## elementary step SiH<sub>4</sub>(ad) → SiH<sub>3</sub>(ad) + H(ad) on acac-modified Ru(0001) (ligand density 2.5 nm⁻²), 1.59 nm² cell, acac: acetylacetonate
RPBE//rev-vdW-DF2 results
reverse activation energy relative to the separately adsorbed products: 0.35 eV
transition-state energy referenced to the vapor-phase reactant: -1.54 eV

## the reaction MoOF3* → MoOF2* + F* on Mo(110) precovered with 10.7 O per nm², 1.12 nm² cell
r2SCAN+rVV10//rev-vdW-DF2 results
remark: the same calculation in rev-vdW-DF2 missed its lab check on clean surfaces' barriers; the layer rearranges into a higher form than its reference, and a lower one may exist; an adsorbed state may be short-lived; the layer has a lower arrangement that the search missed
reverse activation energy relative to the separately adsorbed products: 1.03 eV

## surface reaction H<sub>2</sub>(ad) → 2 H(ad) on Rh(111) with coadsorbed CH<sub>2</sub>CHCH<sub>2</sub> (3.0 nm⁻²), 1.01 nm² of surface per periodic cell
rev-vdW-DF2 results
remark: this method missed its lab check on clean surfaces' barriers
reverse activation energy relative to the separately adsorbed products: 0.70 eV
transition-state energy referenced to the vapor-phase reactant: -0.30 eV
TS energy shift, covered minus clean surface, gas-referenced: 0.14 eV

## the reaction O2* → 2 O* on Si-terminated tetragonal MoSi2(112) precovered with 7.3 O per nm², 1.24 nm² cell
RPBE//rev-vdW-DF2 results
remark: the surface itself rearranges; the layer rearranges into a lower form than its reference; the layer has a lower arrangement that the search missed; counts from the reactant's rearranged layer; the top may be too high, as its layer is in a higher form than the reactant's; may include a further rebuilding of the surface
reverse activation energy relative to the separately adsorbed products: 6.27 eV